Computed values

At the DFT (r2SCAN) level, CdReO4I [C2/m] shows an effective mass of electrons along the crystallographic b axis of 3.1 m_e, a conduction-band effective mass along a of 7.3 m_e and an effective mass of electrons along the ab-plane normal of 9.7 m_e.
At the r²SCAN+U+rVV10 level, Cs<sub>2</sub>NiAuBr<sub>6</sub> [I4/mmm] shows an effective mass of electrons in the (001) plane of 1.4 m_e and an electron m* (∥ c) of 3.9 m_e.